DFT-PBEsol run on CoCuAl₂ (space group Pmn2₁), (100) surface plane, film thickness 8.3 Å finished: surface energy per unit area = 1.6 J m-2
DFT-PBE run on body-centered cubic elemental sodium finished: lattice parameter along the a axis = 4.179 Å, calculated density = 1.046 g/cm3, mean distance to the closest neighbouring atom = 3.620 Å, mean Na–neighbor distance (8 nearest neighbors) = 3.620 Å; vs observed: a = 4.29 Å (cubic), density = 0.97 g/cm³ (bcc)
DFT-PBEsol run on ordered In₀.₅Al₀.₅Sb (space group P3m1), neutral antisite indium on the antimony sublattice (next to 1 Al and 3 In), 36 atoms per supercell (remark: doubtful) finished: total spin magnetic moment of the cell = 0.216 μB, largest single-site spin moment (m_max) = 0.024 μB
mBJ run on cubic potassium niobium oxide finished: calculated bandgap = 2.3 eV
PET-OMat-S (machine-learned potential) run on ordered TaW₀.₅Mo₀.₅Se₄ (space group Pmm2), neutral selenium vacancy (next to 2 Ta and 1 W), pure-element reservoirs, 24-atom supercell (remark: doubtful: it includes the strain energy of another functional's geometry) finished: formation energy = 2.8 eV
PET-OMat-S (machine-learned potential) run on CoCuSi₄ (space group R3̄m), silicon-site arsenic (10-fold site), +4.5% (0001) biaxial strain ({111} of the parent cubic lattice), 1 out of 16 replaced finished: energy of substitution = 0.5 eV
DFT-PBEsol run on ThAl₄C₄ (space group I4/m), neutral aluminum vacancy, pure-element reservoirs, 27-atom supercell finished: formation energy = 6.0 eV
WC run on Nb2Mo3, (100) film, about 13 Å thick ({211} on the underlying cubic axes) finished: mean density of states in a window of roughly ±0.2 eV centred on E_F = 0.756 states/eV per atom
SevenNet-0 (machine-learned potential) run on LiH (space group Fm-3m), (001) surface, 10.1 Å film finished: surface energy per unit area = 0.1 J m-2
DFT-PBE run on CuO (copper(II) oxide) (space group P4₂/mmc), (101) surface plane, film thickness 10.1 Å finished: mean density of states in a window of roughly ±0.2 eV centred on E_F = 0.608 states/eV per atom
DFT (LDA) run on GeSb2Se2Te2 (space group R3m), sheet, 1 layer (remark: doubtful) finished: electron affinity χ = 5.1 eV
B3LYP run on LiCuS (space group P6₃/mmc), (112̄0) surface plane, film thickness 9.7 Å finished: E_vac − E_VBM = 6.5 eV
DFT-PBE run on Ba₂SrTi₃O₉ (space group P4mm) finished: calculated widest gap in the density of states around E_F = 1.873 eV, calculated E_gap (HOMO-LUMO) = 1.873 eV
DFT (r2SCAN) run on TaVO₅ (space group Pmm2) finished: calculated widest gap in the density of states around E_F = 1.198 eV, calculated E_gap (HOMO-LUMO) = 1.198 eV
DFT-PBEsol run on WGe₂ (tungsten digermanide) (space group I4/mmm), (100) surface plane, film thickness 8.4 Å finished: mean density of states in a window of roughly ±0.2 eV centred on E_F = 0.528 states/eV per atom
SCAN run on In₂MnFeO₆ (space group P6̄m2), oxygen-site chlorine (next to 1 Fe and 3 In), 16.7% Cl-doped (remark: not the ground state; doubtful) finished: mean density of states in a window of roughly ±0.4 eV centred on E_F = 0.344 states/eV per atom, spin polarisation of the electronic states near the Fermi level = -7.99 %
r2SCAN+D3(BJ) run on ordered Hf₀.₈Zr₀.₂Se₂ (space group C2/m), ultrathin sheet, 1L finished: E_f = -1.5 eV atom⁻¹
DFT-PBE run on ScAlO₃ (scandium orthoaluminate) (space group R3c) finished: E_f = -3.2 eV atom⁻¹
r2SCAN0 run on ordered Mg₀.₇₅Zn₀.₂₅O (space group Pmm2), +0.75% (010) biaxial strain ({0001} of the parent hexagonal lattice) finished: calculated widest gap in the density of states around E_F = 4.583 eV, calculated E_gap (HOMO-LUMO) = 4.583 eV
DFT-PBE run on RuFe₂Ni (space group P4/mmm) finished: total magnetic moment per atom = 1.7 μB per atom
DFT-PBE run on ordered SnS₀.₅Se₀.₅ (space group Pmc2₁), ultrathin sheet, 4-layer slab (remark: doubtful) finished: electron affinity χ = 3.9 eV
DFT-PBEsol run on fcc copper, (111) surface plane, film thickness 4.1 Å finished: vacuum work function = 4.9 eV; vs observed: work function = 4.94 eV (single crystal, (111) face, clean surface)
DFT-PBEsol run on CoNi₂Si₆ (space group I4/mmm), (100) surface plane, film thickness 7.6 Å finished: vacuum work function = 4.8 eV
DFT (LDA) run on Cd₂ZnS₂Se (space group Cm), (010) surface plane, film thickness 6.0 Å finished: electron affinity χ = 4.2 eV